Calculated properties

a-B0.7Si0.3O1.65 on a 4H-SiC substrate; dielectric-dependent PBE0 (remark: a learned potential made the glass); computed insulator band gap: 10.208 eV
P-4m2 AlGaAs2 (112) [zincblende (110)]/Fd-3m Si (110) stack, fit 3; r2SCAN+rVV10; work of separation: 2.58 J/m²; shortest interatomic distance across the interface: 2.37 Å; interface dipole Δ: -0.35 eV